First-principles data

InGaZnO₄ with an amorphous structure, O atom (neighbours Ga at 1.85 Å (which has 4 O), Zn at 1.97 Å (5 O), In at 2.12 Å (5 O)), defect-free, quenched sample 3, 1 eV broadening, energy scale calibrated to ZnO's measured peak | r2SCAN with a full core hole (remark: such values missed their lab check; a learned potential made the glass) | leading-edge position of the O K-edge XAS at σ_abs = 0.25 Mb: 531.91 eV | O K-edge absorption centroid position in the 528–548 eV window: 538.51 eV | position of the 1st of 3 absorption peaks at the O K edge: 534.3 eV | hν at the 2nd of 3 O K-edge absorption maxima: 539.6 eV | energy position of peak 3 of 3 in the O K-edge absorption spectrum: 545.4 eV